First-principles data

Q: What does r2SCAN meta-GGA give for a substitutional sulfur impurity at the oxygen site (S_O) in tetragonal rutile SnO₂ (overall spin moment 1 μB when the defect charge is +5, 0 μB when it is +4) (remark: one charge is never the lowest (negative U); the same atoms are lower as another defect; it has rearranged away from the named sites; an unsure charge correction; one charge would lose its carrier to a band; this method missed its lab check)?
A: The transition level above valence band (+5/+4) is -0.12 eV and the transition level below conduction band (+5/+4) is 1.90 eV.

Q: What does r2SCAN on HSE06 geometries give for La on Hf's site next to Nb on Hf's site in monoclinic HfO2 [P21/c] (charge -1, spin 1/2, about C1 symmetry, nucleus: O with 1 Hf at 2.01 Å, 1 Nb at 2.02 Å and 1 La at 2.39 Å, 2.02 Å from the atom with the most spin)?
A: The quadrupole coupling eQVzz/h of ¹⁷O is -1.98 MHz and the net spin on the atom (in its Voronoi cell) is 0.041 electrons.